Compound	Symmetry	System	Functional	Remark	Result
rutile VO2	P42/mnm	(001) surface, 4.2 Å film	PBEsol	-	average DOS within approximately ±0.2 eV of the Fermi level 0.361 states/eV per atom; near-E$_F$ spin polarization 97.62 %; largest atomic spin magnetic moment 0.760 μB
fluorite-type PtAl2	Fm-3m	-	PBEsol	-	average DOS within approximately ±0.2 eV of the Fermi level 0.393 states/eV per atom; mean Fermi velocity ⟨v$_F$⟩ 9.928 10⁵ m/s
MoAlSi	P3212	-	LDA	-	average DOS within approximately ±0.2 eV of the Fermi level 0.520 states/eV per atom
CoCuSi$_2$	Pmn2$_1$, no. 31	(010) facet, 15.6 Å thick	LDA	-	average DOS within approximately ±0.2 eV of the Fermi level 0.426 states/eV per atom
LiB$_2$C$_4$	Amm2, no. 38	(010) facet, 3.9 Å thick	PBEsol+D3	-	average DOS within approximately ±0.2 eV of the Fermi level 0.490 states/eV per atom
AgCuAl$_2$	P$\bar{6}$m2, no. 187	(11$\bar{2}$0) facet, 5.7 Å thick	r2SCAN+SOC	doubtful	average DOS within approximately ±0.2 eV of the Fermi level 0.339 states/eV per atom
ThB12	Fm-3m	(001) surface, 11.3 Å film	PBEsol	doubtful: the average over energy may be far from the value at the Fermi level itself, and can even change the other way	average DOS within approximately ±0.2 eV of the Fermi level 0.285 states/eV per atom
HgIn$_2$	I4/mmm, no. 139	(100) facet, 8.6 Å thick	PBEsol	-	average DOS within approximately ±0.2 eV of the Fermi level 0.435 states/eV per atom
rock-salt HfN	Fm-3m	-	PBE	-	average DOS within approximately ±0.2 eV of the Fermi level 0.297 states/eV per atom; mean Fermi velocity ⟨v$_F$⟩ 11.13 10⁵ m/s
YGa2	P6/mmm	(11-20) surface, 10.6 Å film	PBEsol	doubtful	average DOS within approximately ±0.2 eV of the Fermi level 0.717 states/eV per atom
hcp Au	P6$_3$/mmc, no. 194	-	PBEsol	-	average DOS within approximately ±0.2 eV of the Fermi level 0.300 states/eV per atom; mean Fermi velocity ⟨v$_F$⟩ 12.88 10⁵ m/s
1T-CrTe$_2$	-	two-dimensional structure, layer count 4	rev-vdW-DF2	-	average DOS within approximately ±0.2 eV of the Fermi level 0.555 states/eV per atom; near-E$_F$ spin polarization 50.87 %; largest atomic spin magnetic moment 2.692 μB
D1a WNi$_4$	-	(110) facet, 12.0 Å thick	PBE	-	average DOS within approximately ±0.2 eV of the Fermi level 0.987 states/eV per atom
SnCuO2	P4mm	sheet, 1 layer	rVV10	doubtful	average DOS within approximately ±0.2 eV of the Fermi level 0.251 states/eV per atom
TaMo3N4	P-3m1	(10-10) surface, 4.9 Å film	r2SCAN	-	average DOS within approximately ±0.2 eV of the Fermi level 0.409 states/eV per atom
Hg$_3$Li	P6$_3$/mmc, no. 194	(0001) facet, 4.8 Å thick	r2SCAN	doubtful	average DOS within approximately ±0.2 eV of the Fermi level 0.597 states/eV per atom
NbGeCSi	P3m1, no. 156	(11$\bar{2}$0) facet, 3.7 Å thick	PW91	doubtful	average DOS within approximately ±0.2 eV of the Fermi level 0.600 states/eV per atom
α′-Ag3In	Pm-3m	(111) surface, 7.3 Å film	r2SCAN+SOC	doubtful	average DOS within approximately ±0.2 eV of the Fermi level 0.407 states/eV per atom
AlCu	P$\bar{6}$m2, no. 187	-	r2SCAN	-	average DOS within approximately ±0.2 eV of the Fermi level 0.220 states/eV per atom; mean Fermi velocity ⟨v$_F$⟩ 8.500 10⁵ m/s
PdPtTe$_2$	P2$_1$/m, no. 11	-	rev-vdW-DF2	-	average DOS within approximately ±0.2 eV of the Fermi level 0.571 states/eV per atom
MnP-type MoAs	-	-	PBE	-	average DOS within approximately ±0.2 eV of the Fermi level 0.567 states/eV per atom
Ag	Fm$\bar{3}$m, no. 225	(001) facet, 6.1 Å thick	SCC-DFTB (tight binding)	-	average DOS within approximately ±0.2 eV of the Fermi level 0.428 states/eV per atom
C54 TiSi$_2$	Fddd, no. 70	(001) facet, 10.7 Å thick	BLYP	-	average DOS within approximately ±0.2 eV of the Fermi level 0.636 states/eV per atom
AuCuSn$_2$	Pnnm, no. 58	(010) facet, 7.2 Å thick	WC	-	average DOS within approximately ±0.2 eV of the Fermi level 0.500 states/eV per atom